DFT results

trisilylamine adsorbed on dried amorphous SiO2, with strained, exposed Si and 1.4 free OH per nm², coverage 0.69 per nm², intact; ωB97M-V//r2SCAN+rVV10 (remark: the same calculation in r2SCAN+rVV10 missed its lab check; one small patch, and a learned potential made the glass; the surface is metastable, as it has a lower form; at best metastable, as a reacted form is lower in r2SCAN+rVV10); ΔE_ads (negative means binding): -1.35 eV
Si(nPr)(OMe)3 adsorbed on Si(100)-(2×1), with one Cl on each dimer atom, coverage 0.42 per nm², intact; rev-vdW-DF2//r2SCAN+rVV10 (remark: not checked against measurements); ΔE_ads (negative means binding): -0.46 eV
atomic H on the hydroxylated (001) face of monoclinic HfO2, 7.6 bridging OH per nm², coverage 0.95 per nm²; HSE06-D3//r2SCAN+rVV10 (remark: not checked against measurements); ΔE_ads (negative means binding): -0.49 eV; E_ads (vs. ½ H2): 1.78 eV
SiMe3(OH) adsorbed on bare α-Al2O3(0001), coverage 0.73 per nm², intact; HSE06-D3//r2SCAN+rVV10 (remark: not checked against measurements; at best metastable, as a reacted form is lower in r2SCAN+rVV10); ΔE_ads (negative means binding): -2.04 eV